DFT results

With HSE06, we obtain for nitrogen substituting for oxygen in LaSb₃O₉ [Cmcm, No. 63] (at (0, 0.16, 0.62), Wyckoff 8f) a transition level above valence band (0/-1) of 2.40 eV and a transition level below conduction band (0/-1) of 1.11 eV. With r2SCAN, we obtain for a (010)-oriented surface of arsenopyrite-type RuSbS (SbS termination above Ru) a filled surface states above valence top of 0.43 eV, an empty surface states below conduction bottom of 0.28 eV and a tensile surface stress averaged over directions of 0.4 N/m. Calculations on the selenium self-interstitial in olivine-type Mg₂SiSe₄ with r2SCAN with HSE06 band edges yield a unpaired electrons (charge +2) of 0.00, a unpaired electrons (charge +1) of 1, a unpaired electrons (charge 0) of 0.00 and a unpaired electrons (charge -2) of 0.00. With HSE06, we obtain for a complex of silver substituting for cadmium and sodium substituting for cadmium in zinc-blende cadmium(II) telluride [F-43m, No. 216] a transition level above valence band (0/-2) of 0.63 eV and a transition level below conduction band (0/-2) of 0.89 eV. Calculations on niobium substituting for molybdenum in 2H-molybdenum(IV) sulfide [P6₃/mmc, No. 194] with HSE06 yield a net spin moment (charge -1) of 0 μB. Calculations on interstitial H in high-temperature clinoenstatite (MgSiO3) [C2/c] with r2SCAN with HSE06 band edges yield a transition level above valence band (+1/-1) of 4.54 eV and a transition level below conduction band (+1/-1) of 2.05 eV. Calculations on a (112)-oriented surface of Sr₂Ir₃CuGa₄ [P-4m2, No. 115] (IrGa termination above Sr₂IrCuGa₂) with r2SCAN yield a tensile surface stress averaged over directions of 1.3 N/m. With r2SCAN, we obtain for a complex of aluminum substituting for hafnium and zirconium substituting for hafnium in ferroelectric orthorhombic hafnium dioxide a binding energy (positive if they attract) (Al_Hf(0) + Zr_Hf(0) → Al_Hf–Zr_Hf(0)) of 0.01 eV and a binding energy (positive if they attract) (Al_Hf(-1) + Zr_Hf(0) → Al_Hf–Zr_Hf(-1)) of 0.03 eV. With r2SCAN with HSE06 band edges, we obtain for S vacancy in Cu2HgSiTe2S2 [C2] (in the growth that favours it most) (remark: further charges may be stable) a formation energy with Fermi level in mid gap of 0.95 eV. Calculations on a substitutionally disordered alloy of Bi₀.₅Eu₀.₅VO₄ [I4₁/amd, No. 141] with r2SCAN yield a mean sizes of spin moments in atomic spheres (Eu) of 5.94 μB. With r2SCAN, we obtain for a (10-1)-oriented surface of double perovskite Ca₂InNbO₆ (O termination above O, O and Ca) a filled surface states above valence top of 0.72 eV, an empty surface states below conduction bottom of 0.11 eV and a tensile surface stress averaged over directions of 2.6 N/m. Calculations on a (120)-oriented surface of calcium metagermanate perovskite [Pnma, No. 62] (O termination above O and Ca₂Ge₂O₂, from the bulk band edges) with r2SCAN yield an ionization potential of 7.20 eV.